Calculated properties

elimination of one N(CH₃)₂ ligand from surface-bound Mo((CH₃)₃CN)2(N(CH₃)₂)2, leaving Mo((CH₃)₃CN)2(N(CH₃)₂)* and N(CH₃)₂* on Mo(321) with a 16.2 B/nm² precoverage, 1.67 nm² cell by harmonic transition-state theory on optB88-vdW//rev-vdW-DF2 (remark: the same calculation in rev-vdW-DF2 missed its lab check on clean surfaces' barriers; an adsorbed state may be short-lived; may be too fast, as any rise to the separated fragments isn't counted) → log10(kf/s⁻¹) at 200 °C 11.1, log10(kf/s⁻¹) at 300 °C 11.5, log10(kf/s⁻¹) at 400 °C 11.7
CH₃OH(ads) → CH₃O(ads) + H(ads) on the Ir(100) surface by harmonic transition-state theory on rev-vdW-DF2 (remark: this method missed its lab check on barriers) → log10(kf/s⁻¹) at 200 °C 9.1, log10(kf/s⁻¹) at 300 °C 9.7, log10(kf/s⁻¹) at 400 °C 10.1, log10 kb (s⁻¹ per site, unit coverages) at 300 °C 5.3, log10 of the reactive uptake coefficient per gas-surface collision at T = 300 °C -0.5